Q: What does rVV10 give for C1 Cl3 F3 Si1 (space group C2/m) (+2.4% [100] uniaxial strain)?
A: The CBM effective mass is 1.95 m_0.

Q: What does r2SCAN meta-GGA give for Li2 Rb1 Se1 Te1 Tl1 (space group Pm) (ε_biax = -1.5% in the (001) plane)?
A: The CBM effective mass is 0.47 m_0.